1. HfO2 (Pca2_1), Ti_Hf-V_O, charge -2, spin 1, on the O site with 4 Hf at a mean 2.18 Å, about C1 symmetry, nucleus: Hf with 6 O at 2.03 to 2.23 Å, 3.72 Å from the atom with the most spin: r2SCAN on HSE06 geometries (remark: hardly checked against measurements for such a metal; the electron may be partly the host's own; the isotropic part lacks core polarization) isotropic component of the ¹⁷⁷Hf hyperfine tensor 7.49 MHz, dipolar ¹⁷⁷Hf hyperfine coupling constant T (A∥ = a_iso + 2T) 0.77 MHz
2. amorphous In-Ga-Zn oxide (In:Ga:Zn = 2:1:2), O atom (bonded to 2 Ga and 1 Zn; to 1 In, 2 Ga and 1 Zn without the defect; 2.90 Å from the defect) at an O vacancy holding two H (charge 0; as two H on metals; the missing O was bonded to 2 In and 1 Zn; nearest metals Zn at 2.0 Å, In at 2.1 Å, Zn at 2.9 Å, In at 3.1 Å and Zn at 3.4 Å): LAK on r2SCAN geometries (remark: such values missed their lab check; a learned potential made the glass; includes a lasting rearrangement of the glass) electric quadrupole coupling constant C_Q of the O-17 nucleus -3.25 MHz
3. pristine (110) facet of Ta, ordered monolayer of the carboxylic acid C12H24O2 (R-COOH → RCOO* + ½ H2, R = undecyl), 4.35 molecules per nm², 1 per cell: optB88-vdW on rev-vdW-DF2 geometries (remark: not checked against measurements; a carboxylate has bent over, and binds through its carbon too) energy change per molecule on reaction of the gas with the uncoated surface (negative if energy is released) -4.52 eV
4. ZnEt2 adsorbed on hydroxylated tetragonal SrTiO3(001), SrO-ended, with 3.3 OH that bridge two Sr and 3.3 lattice OH per nm², coverage 0.83 per nm², intact: rev-vdW-DF2//r2SCAN+rVV10 (remark: not checked against measurements; the real surface's reconstruction is left out; the surface is metastable, as it has a lower form; a bond of the surface opens) ΔE_ads (negative means binding) -1.26 eV
5. crystalline InAlP2 (P-4m2) with 3.4×10²⁰ cm⁻³ of C impurities at 3.12% In-site occupancy, ordered alloy, periodic array of neutral dopants, at the undoped r2SCAN lattice, site symmetry m, no spin-orbit coupling: TASK on r2SCAN geometries (remark: not checked against measurements; another form is close in energy, and other methods may prefer it) theoretical band-centre energy of the second-lowest minority-spin gap-state band, referenced to the VBM 2.34 eV, theoretical lowest energy of the second-lowest minority-spin intragap impurity band above the VB edge 2.07 eV, theoretical upper edge of the second-lowest minority-channel impurity band within the gap, above the valence-band edge 2.53 eV, filling fraction of the second-lowest in-gap impurity band in the minority-spin channel 0.0 %, C weight of the second-lowest minority-spin in-gap impurity band 14 %, weight of the second-lowest minority-spin in-gap impurity band on the atoms neighboring C 26 %
6. amorphous In-Ga-Zn-O (In:Ga:Zn = 1:2:1), O atom (bonded to 2 In, 1 Ga and 1 Zn; 2.90 Å from the defect) at an O vacancy (charge 0; the missing O was bonded to 1 In and 2 Zn; nearest metals Zn at 1.6 Å, In at 1.6 Å, Zn at 1.9 Å, Ga at 3.4 Å and Ga at 3.6 Å): HSE06 on r2SCAN geometries (remark: such values missed their lab check; a learned potential made the glass; the sign means little, as η is near 1) electric quadrupole coupling constant C_Q of the O-17 nucleus -1.96 MHz
7. h-BN, Be_B, at the measured lattice, charge 0, spin 1/2, about C2v symmetry, nucleus: Be with 3 N at 1.54 to 1.58 Å, part of the defect, 1.58 Å from the atom with the most spin: HSE isotropic hyperfine coupling constant for ⁹Be 3.96 MHz, ⁹Be anisotropic hyperfine parameter b (A∥ = a + 2b) -0.87 MHz, quadrupole interaction constant eQV_zz/h for ⁹Be 2.41 MHz, EFG asymmetry parameter η 0.26, spin-up minus spin-down electron count in the atom's Voronoi cell -0.009 electrons, s-orbital spin population in the atom's PAW sphere -0.003 electrons
8. α-cristobalite SiO2(101) with 4.9 NH2 per nm², reaction N-H* + GaMe3 → N-GaMe2* + CH4 (first ligand exchange), 1.63 nm² cell: transition-state theory on rev-vdW-DF2//r2SCAN+rVV10 (remark: r2SCAN+rVV10 missed its lab check on barriers; the surface is metastable, as it has a lower form) lg(r/s⁻¹) per vacant site for reaction from the gas phase at 100 °C and 1 Torr -4.0, lg(r/s⁻¹) per vacant site for reaction from the gas phase at 200 °C and 1 Torr -3.2, lg(r/s⁻¹) per vacant site for reaction from the gas phase at 300 °C and 1 Torr -2.6, lg(r/s⁻¹) per vacant site for reaction from the gas phase at 400 °C and 1 Torr -2.1, log_10 k(100 °C) for barrier crossing by the adsorbed reactant (k in s⁻¹) -3.9, log_10 k(200 °C) for barrier crossing by the adsorbed reactant (k in s⁻¹) -0.4
9. Si2H6* + Cl* → SiH3SiH2* + HCl* on Co/Si-terminated CoSi(100) with 8.5 Cl/nm² precoverage, 1.17 nm² cell: rev-vdW-DF2 (remark: this method missed its lab check on clean surfaces' barriers; the surface itself rearranges; it may split as it lands; the layer rearranges into a higher form than its reference, and a lower one may exist) ΔE‡ from the separately adsorbed reactants 1.58 eV
10. beta-Ga2O3 (C2/m), Ca_Ga-Hf_Ga, charge +1, spin 1/2, on the Ga site with 6 O at a mean 2.00 Å and the Ga site with 6 O at a mean 2.00 Å, about C1 symmetry, nucleus: Ga with 6 O at 1.94 to 2.08 Å, 4.35 Å from the atom with the most spin: DD-PBE0 on HSE06 geometries nuclear quadrupole coupling constant (NQCC) of gallium-69 12.1 MHz, spin-up minus spin-down electron count in the atom's Voronoi cell 0.000 electrons
11. O-deficient orthorhombic Pca2_1 Hf0.5Zr0.5O2 with uncompensated vacancies on 1.56% of the O sites, (111) film at +2% biaxial strain, one quasi-random Hf16Zr16O63 cell, uniform polarization reversal through the tetragonal structure: r2SCAN+rVV10 (remark: this method missed its lab check; real films switch at far lower fields) theoretical intrinsic coercivity from the steepest slope of the polarization-reversal path, forward 11.2 MV/cm, intrinsic coercive field from the maximum slope of the switching path, backward 10.5 MV/cm
12. the gas-phase reaction Hf(MeCp)2(CH3)2 + cyclo[OSiH2OSiH2OSiH2] → Hf(OSiH2OSiH2OSiH2(cyclo[C(CH3)CHCHCHCH]))(MeCp)(CH3)2, second reactant: a molecular model of a siloxane ring of three Si; surface modeled: silica: ωB97M-V//ωB97X-D3(BJ) (remark: not checked against measurements) ΔH_rxn at 298 K 59.7 kJ mol⁻¹, ΔGr at 1 bar and 100 °C 114.3 kJ mol⁻¹, ΔGr at 1 bar and 200 °C 130.5 kJ mol⁻¹, ΔGr at 1 bar and 300 °C 146.7 kJ mol⁻¹, ΔGr at 1 bar and 400 °C 162.8 kJ mol⁻¹
13. aqueous oxidation of the Si-Si bond of SiH-Si at a corner of a ten-atom cage cut from silicon and capped with H, as on a (111) face (a cluster model of silicon) by H2SO5, 3 further explicit waters, etchant at 1 mol/L, its parts already together, one-step oxidation: ωB97M-V/C-PCM//B3LYP-D4 (remark: this method missed its lab check; the change with temperature is unreliable) log10 of the Eyring rate constant per bond (s⁻¹) at 80 °C and 1 M preassociated etchant -12.5, log10 of the Eyring rate constant per bond (s⁻¹) at 130 °C and 1 M preassociated etchant -10.5
14. AlRh (Pm-3m), In_Rh, rich limits set by the pure elements or spontaneous vacancies, ignoring other compounds: r²SCAN (remark: not checked against measurements; may not be converged with the cell's size) dissolution energy of In from bulk In (Rh-rich) 4.32 eV, dissolution energy of In from bulk In (Al-rich) 2.54 eV
15. one He atom on free-standing h-BN monolayer with a V2 divacancy, at the transition state for passing through: RPBE-D3(0) on r2SCAN+rVV10 geometries largest absolute site moment pointing against the main moment, in its PAW sphere 0.61 μB, μ_max (PAW sphere) 0.61 μB
16. the aqueous cleavage of the Ge-Ge bond of Ge(SiH3)2(OH)-GeH3 (a cluster model of SiGe) by HF2⁻, 3 further explicit waters, etchant at 1 mol/L, direct path with no adduct: r2SCAN-D4/SMD//B3LYP-D4 (remark: this method missed its lab check; the vibrations don't confirm a saddle) free energy ΔG at 25 °C of the first activated complex, in which Ge-F forms as Ge-Ge breaks, taking the separated reactants as zero 121.9 kJ mol⁻¹